r2SCAN meta-GGA predicts that Sn₃Hf₅Ba (Cmcm) has a D_calc of 9.63 g cm⁻³, a formation energy ΔEcp relative to the most competing phases of 101 meV atom⁻¹, an atomisation energy per atom of 5.20 eV atom⁻¹ and an electronic DOS g(EF) of 0.59 per eV per atom.
r2SCAN meta-GGA predicts that Bi₂Ba₄Te (I4̄2d) has a D_calc of 6.05 g cm⁻³, a formation energy ΔEcp relative to the most competing phases of -35 meV atom⁻¹ and an atomisation energy per atom of 3.62 eV atom⁻¹.
r2SCAN+U+rVV10 predicts that HfNiBi₂O₆ (R3̄m) has a D_calc of 9.09 g cm⁻³ and a formation energy ΔEcp relative to the most competing phases of 195 meV atom⁻¹.
r2SCAN meta-GGA predicts that AlNi₆Si (Fm3̄m) has a D_calc of 7.93 g cm⁻³, a formation energy ΔEcp relative to the most competing phases of 10 meV atom⁻¹, an atomisation energy per atom of 4.94 eV atom⁻¹ and an electronic DOS g(EF) of 0.67 per eV per atom.
Experimentally, WV2O7 (monoclinic, C2) has a density of 5.41 g/cm³ (directly measured, not X-ray). r2SCAN+U predicts that WV₂O₇ (Cm) has a D_calc of 5.33 g cm⁻³ and a formation energy ΔEcp relative to the most competing phases of 35 meV atom⁻¹.
r2SCAN meta-GGA predicts that LuLa₃O₆ (Ia3̄) has a D_calc of 6.63 g cm⁻³, a formation energy ΔEcp relative to the most competing phases of 48 meV atom⁻¹ and an atomisation energy per atom of 7.00 eV atom⁻¹.
r2SCAN meta-GGA gives Zn2InAsN4 (I-42m) a D_calc of 6.35 g cm⁻³, a formation energy ΔEcp relative to the most competing phases of 5 meV atom⁻¹ and an atomisation energy per atom of 3.53 eV atom⁻¹.
r2SCAN+U gives V₂RuO₅ (R3̄m) a D_calc of 5.06 g cm⁻³, a formation energy ΔEcp relative to the most competing phases of 256 meV atom⁻¹ and an electronic DOS g(EF) of 0.16 per eV per atom.
r2SCAN+rVV10 predicts that BiSnCl5 (P21/c) has a D_calc of 4.52 g cm⁻³, a formation energy ΔEcp relative to the most competing phases of 8 meV atom⁻¹ and an atomisation energy per atom of 3.01 eV atom⁻¹.
r2SCAN meta-GGA gives TiGa₂PtO₆ (P2/m) (spin polarization neglected) a D_calc of 7.07 g cm⁻³, an atomisation energy per atom of 5.24 eV atom⁻¹ and an electronic DOS g(EF) of 0.126 per eV per atom.
r2SCAN+rVV10 gives HfTeSe4 (Cmc21) a D_calc of 6.21 g cm⁻³ and an atomisation energy per atom of 4.09 eV atom⁻¹.
r2SCAN meta-GGA gives CaBa₃GeN₄ (P6̄2c) a D_calc of 4.51 g cm⁻³, a formation energy ΔEcp relative to the most competing phases of 287 meV atom⁻¹ and an atomisation energy per atom of 3.96 eV atom⁻¹.
r2SCAN meta-GGA predicts that Ni₄CaSi₄ (I4/m) has a D_calc of 4.93 g cm⁻³, a formation energy ΔEcp relative to the most competing phases of 44 meV atom⁻¹, an atomisation energy per atom of 4.90 eV atom⁻¹ and an electronic DOS g(EF) of 0.16 per eV per atom.
r2SCAN meta-GGA predicts that Mg₃B₂N₄ (Ccce) has a D_calc of 1.93 g cm⁻³, a formation energy ΔEcp relative to the most competing phases of 44 meV atom⁻¹ and an atomisation energy per atom of 5.16 eV atom⁻¹.
r2SCAN+rVV10 gives PtLa₂Se₄ (P2₁/c) a D_calc of 7.44 g cm⁻³ and an atomisation energy per atom of 5.40 eV atom⁻¹.
r2SCAN+rVV10 predicts that BaTeO₆S (P2₁) has a D_calc of 4.86 g cm⁻³, a formation energy ΔEcp relative to the most competing phases of 43 meV atom⁻¹ and an atomisation energy per atom of 4.77 eV atom⁻¹.